DFT results

Compound	Symmetry	System	Theory	Remark	E_surf [J/m²]
CaLaAgTe3	P21/m	(010) surface, 4.3 Å film	PBEsol	-	0.5
RbAgF₂	R-3m	(10-10) surface plane, thickness t = 5.9 Å	PET-OMat-S (machine-learned potential)	-	0.2
Ti2NiAl	I4/mmm	(100) surface, 6.2 Å film	PET-OMat-S (machine-learned potential)	-	1.7
MgHg2Se3	Imm2	(100) surface, 8.6 Å film	r2SCAN+SOC	doubtful: it includes the strain energy of another functional's geometry	0.3
Ta4MoCr	P4/mmm	(110) surface, 4.5 Å film	r2SCAN	-	2.8
ZrAsS	Immm	(100) surface, 5.4 Å film	MS0	doubtful: it includes the strain energy of another functional's geometry	1.1
Y2RhNiAl	Imm2	(100) surface, 8.2 Å film	mBEEF	doubtful: it includes the strain energy of another functional's geometry	1.4
RuWO₅	Pmma	(110) surface plane, thickness t = 4.0 Å	r2SCAN+rVV10	-	1.6
TaW4	I4/m	(100) surface, 10.7 Å film	LDA	doubtful: it includes the strain energy of another functional's geometry	4.2
ScFe4As2	P42/mnm	(100) surface, 3.5 Å film	PBEsol	-	1.9
ScAgSe2	P-3m1	(10-10) surface, 6.7 Å film	PBEsol	-	0.6
BeCdZnTe₃	P3m1	(11-20) surface plane, thickness t = 6.4 Å	HSE06	-	0.2
Ta₂PdAl₃	P6₃/mmc	(10-10) surface plane, thickness t = 8.9 Å	HSE06	doubtful: it includes the strain energy of another functional's geometry	2.3
CaIrO₃	R-3	(0001) surface plane, thickness t = 4.8 Å	HSE06	doubtful: it includes the strain energy of another functional's geometry	0.8
VP₄	C2/m	(001) surface plane, thickness t = 9.8 Å	r2SCAN	-	1.4
BaPt₄Si₄	I4/m	(001) surface plane, thickness t = 6.9 Å	MACE-MPA-0 (machine-learned potential)	-	1.0